Calculated properties

Q: What does HSE06@PBE give for an ultrathin sheet of Pt<sub>3</sub>Se<sub>4</sub>S<sub>2</sub>?
A: The calculated minimum direct band gap is 2.343 eV.

Q: What does PBE give for MgZn3S2Se2 [P3m1]?
A: The ΔH<sub>f</sub> is -0.87 eV atom⁻¹.